First-principles data

* reaction Ti(cyclo[CCHCHCHCH])(CH3)2(Cp)* → Ti(CH3)2(Cp)* + cyclo[CCHCHCHCH]* on Si/Ti-terminated Ti5Si3(0001): RPBE//rev-vdW-DF2 (remark: this method puts whole depositions too far uphill; the program warned about an electronic state; an adsorbate's ring lies on the surface, and has nearly left its metal) energy change of the surface reaction, each species adsorbed on its own -1.33 eV
* amorphous SiO2 surface bearing 1.4 free OH groups per square nanometer, etch step (*O)2SiF2 + HF(g) → (*O)SiF3 + *OH (HF breaking the Si-O back bond, with a neighbouring group of the surface as the proton's relay; once the site has reacted with 1 HF), at the silicon atom that originally has 1.58 and 1.58 Å Si-F bonds and 1.59 and 1.61 Å Si-O bonds, losing the 1.61 Å bond, 1.45 nm² per cell: HSE06-D3(BJ)//r2SCAN+rVV10 with a ωB97M-V cluster correction (remark: not checked against measurements; one patch of a glass that a learned potential made; one site of one small amorphous model; other bonds change too; the surface is metastable, as it has a lower form) ΔE (separated reactants → product) -0.84 eV
* (001)-(2×1) surface of Ge, clean away from the reaction site, reaction SnH3* → SnH2* + H* (decomposition of an adsorbed fragment; the group's H moves to a surface Ge atom that is bonded to its site, and its Sn atom bonds to a surface Ge atom that is bonded to its site) at neighbouring atoms of two dimers in one row (Ge-SnH3 and Ge-H), in-plane supercell area 2.56 nm²: rev-vdW-DF2//r2SCAN+rVV10 (remark: not checked against measurements; a state with two lone dangling bonds may have a lower, spin-polarized form) ΔrE 0.08 eV
* reaction Sc(cyclo[CCHCHCHCH])Cp2* → ScCp2* + cyclo[CCHCHCHCH]* on Sc/Si-terminated ScSi(010) (axes c < a < b): rev-vdW-DF2 (remark: this method puts whole depositions too far uphill; an adsorbate's ring lies on the surface, and has nearly left its metal) energy change of the surface reaction, each species adsorbed on its own 0.13 eV
* H loss from SiH3Br* to give SiH2Br* and H* on the Si-terminated (210) facet of HfSi (axis convention b < c < a): optB88-vdW//rev-vdW-DF2 (remark: not checked against measurements) energy change of the surface reaction, each species adsorbed on its own 0.02 eV
* surface reaction IrH(PF3)4(ads) → IrH(PF3)3(ads) + PF3(ads) on CO-covered Ir(111) (5.6 CO per nm²), slab cell with a surface area of 1.61 nm²: rev-vdW-DF2 (remark: this method puts whole depositions too far uphill; an adsorbed state may be short-lived) energy change of the surface reaction, each species adsorbed on its own -2.73 eV
* CH3N(CH3)CH2CH2N(a) → CH3N(CH2)CH2CH2N(a) + H(a) on the Al-terminated (10-11) face of Ni2Al3: r2SCAN+rVV10//rev-vdW-DF2 (remark: not checked against measurements) energy change of the surface reaction, each species adsorbed on its own -0.67 eV
* α-Al2O3(0001) hydroxylated to 15.3 bridging OH/nm², reaction O-H* + O-Al(OH)2* → (O)2Al(OH)* + H2O (condensation; following O-H* + AlMe3 → O-AlMe2* + CH4 and then O-AlMe2* + H2O → O-AlMe(OH)* + CH4 and then O-AlMe(OH)* + H2O → O-Al(OH)2* + CH4; the grafted Al is bonded to one O and one OH of the surface), A_cell = 1.37 nm²: HSE06-D3(BJ)//r2SCAN+rVV10 (remark: not checked against measurements) reaction energy to the separated products 0.92 eV, ΔEr (to separated products, best site found) 0.21 eV, reaction energy to the bound products, pre-desorption 0.38 eV, volatile by-product desorption energy 0.54 eV
* reaction MoH(Cp)* → Mo(Cp)* + H* on Mo/Si-terminated tetragonal MoSi2(110): optB88-vdW//rev-vdW-DF2 (remark: this method puts whole depositions too far uphill) energy change of the surface reaction, each species adsorbed on its own 0.74 eV
* reaction H2* → 2 H* on Ru/Si-terminated CsCl-type RuSi(110) precovered with 14.4 Si per nm², slab cell with a surface area of 0.97 nm²: RPBE//rev-vdW-DF2 (remark: not checked against measurements; the surface itself rearranges) energy change of the surface reaction, each species adsorbed on its own -0.41 eV
* elementary step CH3CNCH3* → CH3NCCH2* + H* on the Al/Cu-terminated η2-CuAl(001) surface, with cell axes ordered b < c < a: RPBE//rev-vdW-DF2 (remark: not checked against measurements) energy change of the surface reaction, each species adsorbed on its own 0.32 eV
* otherwise clean GaSb(110), reaction SH* → S* + H* (decomposition of an adsorbed fragment; the group's H moves to a surface Sb atom that is three or more bonds from its site, and its S atom bonds to a surface Sb atom that is bonded to its site) at two bonded surface atoms (Ga-SH and Sb-H), 1.58 nm² cell: RPBE//r2SCAN+rVV10 (remark: not checked against measurements) ΔrE 1.50 eV, reaction energy to the product at the most stable site found 0.65 eV
* SiHCl* → SiH* + Cl* on the Ni/Si-terminated NiSi(010) surface (lattice parameters b < a < c): r2SCAN+rVV10//rev-vdW-DF2 (remark: not checked against measurements) energy change of the surface reaction, each species adsorbed on its own -0.14 eV
* amorphous Si3N4 substrate covered with NH2 at 4.3 per nm² and NH at 4.3 per nm², etch step (*N)3Si(NH2) + HF(g) + NH3(g) → (*N)3SiF + NH3(g) + NH3(g) (HF replacing NH2, with NH3 as the proton's relay), initial coordination shell of the reacting Si: 4 N at 1.73, 1.73, 1.79 and 1.79 Å, scissile bond 1.73 Å, supercell area 1.16 nm²: RPBE//r2SCAN+rVV10 (remark: not checked against measurements; its edge-sharing tetrahedra may be unusually reactive; one patch of a glass that a learned potential made; one site of one small amorphous model; the surface is metastable, as it has a lower form) energy of the separated products relative to the separated reactants -1.15 eV, energy of the adsorbed products relative to the separated reactants -1.21 eV, ΔE for desorbing both volatile reaction products 0.06 eV
* otherwise H-covered InN(0001), reaction SiH4(g) + NH2* → NH(SiH3)* + H2(g) (exchange with a surface group; the molecule's Si atom gives one of its own H atoms to the leaving group, and takes the surface's) at a surface In atom, H on three top atoms in four, a neighbouring In bears H, 1.30 nm² cell: rev-vdW-DF2//r2SCAN+rVV10 (remark: not checked against measurements; the surface rearranged as it relaxed) overall reaction energy, from separated reactants to separated products -0.23 eV
* a-Na2Si2O5, reaction Na-O + H2 → Na-H + H-O of one molecule with one Na-O bond, single typical site, bond length 2.24 Å, first shell of target Na: 5 O, of leaving O: 1 Si and 3 Na, angles to the bond at O: 86°, 116°, 120°: PBE0-D3(BJ) on r2SCAN+rVV10 geometries (remark: the same calculation in r2SCAN+rVV10 missed its lab check on reaction energies; a learned potential made the glass; other bonds change too; the search is unsure in glasses with a metal; the attacked bond doesn't fully break; includes a lasting rearrangement of the glass) net reaction energy E_rxn (reference: molecule in vacuum and empty glass matrix, negative values favorable) 1.37 eV
* hydrogenated amorphous Si network (H12Si108) in which 10% of the atoms are H, reaction Si-H + HBr → Si-Br + H2 of one molecule with one Si-H bond, single Si–H bond (1.49 Å) chosen for a low TS energy, attacked Si with neighbours H at 1.49, Si at 2.37, Si at 2.42, Si at 2.48 Å, leaving H with 1 Si neighbours: rev-vdW-DF2 on r2SCAN+rVV10 geometries (remark: the same calculation in r2SCAN+rVV10 missed its lab check on reaction energies; a learned potential made the glass; some cells of the glass have a lower form) E_products − E_reactants (free molecule and empty glass as reactants, byproduct removed to the gas phase) -0.95 eV
* SiHCl3(ads) → SiCl3(ads) + H(ads) on the Cu(111) surface: RPBE//rev-vdW-DF2 (remark: not checked against measurements) energy change of the surface reaction, each species adsorbed on its own -0.23 eV
* BH3(ads) → BH2(ads) + H(ads) on the Pt(111) surface: RPBE//rev-vdW-DF2 (remark: not checked against measurements) energy change of the surface reaction, each species adsorbed on its own -0.12 eV
* surface reaction ZrI4* + AlCl2* → AlCl2I* + ZrI3* on Al-terminated D0_23-ZrAl3(110): optB88-vdW//rev-vdW-DF2 (remark: this method puts whole depositions too far uphill) energy change of the surface reaction, each species adsorbed on its own 0.19 eV
* hydroxylated wurtzite ZnO(0001) with 5.6 bridging OH/nm², reaction OH* + N2H4 → NHNH2* + H2O (surface group's replacement), in-plane supercell area 1.08 nm²: rev-vdW-DF2//r2SCAN+rVV10 (remark: not checked against measurements; the polar slab has an unscreened field; the product isn't quite the equation's) overall reaction energy, from separated reactants to separated products -0.29 eV, reaction energy ΔE, separated reactants → adsorbed products (before desorption) -1.29 eV, energy of desorption of the gaseous product 1.00 eV
* reaction Ti(cyclo[CCHCHCHCH])* → Ti* + cyclo[CCHCHCHCH]* on Si/Ti-terminated C54-TiSi2(131) (axes a < b < c): rev-vdW-DF2 (remark: this method puts whole depositions too far uphill) energy change of the surface reaction, each species adsorbed on its own 0.44 eV
* the reaction Rh(cyclo[CCH2CH2CHCHCH2CH2CH])(EtCp)* → Rh(EtCp)* + cyclo[CCH2CH2CHCHCH2CH2CH]* on Rh(100): optB88-vdW//rev-vdW-DF2 (remark: this method puts whole depositions too far uphill; an adsorbate's ring lies on the surface, and has nearly left its metal) energy change of the surface reaction, each species adsorbed on its own -0.15 eV
* the reaction Al(EtCp)(CH3)2* → Al(CH3)2* + (EtCp)* on Al/Ru-terminated RuAl(110): rev-vdW-DF2 (remark: this method puts whole depositions too far uphill; an adsorbate's ring lies on the surface, and has nearly left its metal) energy change of the surface reaction, each species adsorbed on its own -0.34 eV